Within r2SCAN+rVV10, TlCu2F7 [Imma] is found to have a largest atomic moment of 0.75 μB, a magnetisation of 0.00 T and a lead of parallel spins over the best other order of -29 meV per magnetic atom.
Within r2SCAN+rVV10, Hf3Pt3Sb4 [I-43d, #220] is found to have a density of 12.99 g/cm³, an energy above competing phases of 72 meV/atom and a cohesive energy of 5.76 eV/atom.
NaLi4Tc3O13 [P63, #173] (without spin polarization) was studied in r2SCAN meta-GGA, where its formation energy equals -1.77 eV/atom.
Within r2SCAN meta-GGA, LuPS [P4/nmm, #129] is found to have a density of 7.22 g/cm³, an energy above competing phases of 32 meV/atom, a cohesive energy of 5.22 eV/atom and a states at Fermi level of 0.08 per eV per atom.